{"formula": "Cd5 S1 Se5 Zn1", "sg": "#156", "case": "-1% biaxial strain parallel to (0001)", "xc": "PBEsol", "harmonic mean of the directional hole effective masses [mₑ]": 0.176, "strain energy E_s [meV/atom]": 1.580, "average of the two in-plane principal stresses (tension taken as positive) [GPa]": -0.863}
{"formula": "SnS2", "sg": "Fd-3m", "xc": "MN15-L", "harmonic mean of the directional hole effective masses [mₑ]": 0.928}
{"formula": "hexagonal SrNiO3", "sg": "#194", "case": "ε_[1-100] = -3%, uniaxial", "xc": "HISS", "remark": "doubtful", "harmonic mean of the directional hole effective masses [mₑ]": 1.603}
{"formula": "Mg4 Nb2 O9", "sg": "#176", "xc": "r2SCAN", "remark": "doubtful", "harmonic mean of the directional hole effective masses [mₑ]": 1.949}
{"formula": "CH3N3O2Se", "sg": "P-1", "xc": "r2SCAN+D3(BJ)", "harmonic mean of the directional hole effective masses [mₑ]": 3.771}
{"formula": "F8 Lu1 Sr1 Y1", "sg": "#12", "xc": "r2SCAN", "remark": "doubtful", "harmonic mean of the directional hole effective masses [mₑ]": 7.079}
{"formula": "Ge1 Hf1 O8 Si2", "sg": "#143", "case": "+0.8% biaxial strain parallel to (0001)", "xc": "r2SCAN", "remark": "doubtful", "harmonic mean of the directional hole effective masses [mₑ]": 2.385}
{"formula": "Cs1 Mo2 O8 Sc1", "sg": "#164", "xc": "PBEsol", "remark": "doubtful", "harmonic mean of the directional hole effective masses [mₑ]": 3.505}
{"formula": "Pb4H6Cl10Si4", "sg": "P-1", "xc": "GLLB-SC", "remark": "doubtful", "harmonic mean of the directional hole effective masses [mₑ]": 9.292}
{"formula": "Al1 Na1 O2", "sg": "#194", "case": "lattice parameters set to AgAlO2 values", "xc": "MS2", "harmonic mean of the directional hole effective masses [mₑ]": 1.041}
{"formula": "Ba1 Cs1 H3", "sg": "#221", "xc": "PBEsol+SOC", "harmonic mean of the directional hole effective masses [mₑ]": 0.663}
{"formula": "Se1 Sn1", "sg": "#87", "case": "-1.6% biaxial strain parallel to (001)", "xc": "r2SCAN", "harmonic mean of the directional hole effective masses [mₑ]": 0.541, "experiment": "unstrained Se1 Sn1 (orthorhombic, distorted NaCl, Pnma): hole mass 0.15 m_e"}
{"formula": "Sr2CoAl2O6", "sg": "C2/m", "xc": "r2SCAN", "remark": "doubtful", "harmonic mean of the directional hole effective masses [mₑ]": 8.795}
{"formula": "S1 Se5 Sn2 Ti1", "sg": "#156", "case": "lattice parameters set to HfSn2SSe5 values", "xc": "BEEF-vdW", "harmonic mean of the directional hole effective masses [mₑ]": 0.941}
{"formula": "C3BrN", "sg": "P21/m", "case": "at 2 GPa", "xc": "rev-vdW-DF2", "remark": "doubtful", "harmonic mean of the directional hole effective masses [mₑ]": 1.138}
{"formula": "pseudobrookite Sc2TiO5", "case": "+1.6% biaxial strain parallel to (001)", "xc": "r2SCAN", "harmonic mean of the directional hole effective masses [mₑ]": 1.465, "strain energy E_s [meV/atom]": 6.623, "average of the two in-plane principal stresses (tension taken as positive) [GPa]": 5.452}